1. La₃Co₄Sn₁₃ [Pm3̄n], neutral Sn vacancy defect (Vac_{Sn}) (12-fold site), 40-site supercell, all Δμ = 0 relative to the elemental phases: GGA-PBEsol defect formation energy 0.22 eV
2. CuInAl₄S₈ [R3m], neutral Cu on the S site (Cu_{S}) (next to 2 Al, 1 Cu and 1 In), 28-site supercell, all Δμ = 0 relative to the elemental phases: PET-OMat-S (machine-learned potential) defect formation energy 2.79 eV